Computed values

Ge3C4 [Cm], Si substituting for Ge (site 4 of 6), 1 in 18
functional: DFT-r2SCAN
lattice parameter a: 14.62 Å
b: 2.703 Å
c: 10.67 Å
mean nearest-neighbor distance d_NN of the dopant site: 2.015 Å
change in average atomic volume: -0.352 %

hexagonal AlNb4SiC2 [P-6m2, hexagonal], indium-for-silicon substitution, substituted fraction x = 1/4
functional: DFT-HSE06
substitution energy: 1.30 eV

orthorhombic Pt2Ti [Immm, orthorhombic]
functional: DFT-PBEsol
minimum optical phonon frequency ω_min at the Γ point (imaginary modes negative): 91.00 1/cm

tetragonal GaAuCa2 [P4/mmm, tetragonal], (110) facet, 5.0 Å slab
functional: DFT-HSE06
vacuum work function: 2.93 eV

hexagonal Zn3YN3 [P6_3/mmc, hexagonal], silicon-for-nitrogen substitution (6-fold site), x_Si = 16.7%
functional: TM
remark: doubtful
total magnetic moment per cell: 0.115 μB
maximum site-projected spin moment: 0.029 μB

calcite-type titanium borate [R-3c, rhombohedral], zirconium-for-titanium substitution, substituted fraction x = 1/8
functional: OFR2
DOS within ~0.4 eV of E_F: 0.378 states/eV per atom
spin polarization ratio near the Fermi energy: 96.31 %
total magnetic moment per cell: 8 μB
maximum site-projected spin moment: 1.070 μB

triclinic SrAs2S4 [P1, triclinic]
functional: DFT-r2SCAN
lattice parameter a: 5.664 Å
b: 5.955 Å
c: 5.956 Å

triclinic Sn5PbSeS5 [P1, triclinic]
functional: DFT-r2SCAN
remark: doubtful: it relaxed to a cell whose proportions differ from the given one's by over 8%
formation energy per atom: -0.45 eV atom⁻¹